1. H<sub>2</sub>O* → OH* + H* on Mo(110) precovered with 10.7 F/nm², 1.12 nm² cell: optB88-vdW//rev-vdW-DF2 (remark: not checked against measurements; the layer has a lower arrangement that the search missed) reaction energy (each species adsorbed separately) -0.90 eV
2. the reaction CH2C(C)CH2* → CH2C(C)CH* + H* on Ru(0001): RPBE//rev-vdW-DF2 (remark: not checked against measurements) reaction energy (each species adsorbed separately) 0.19 eV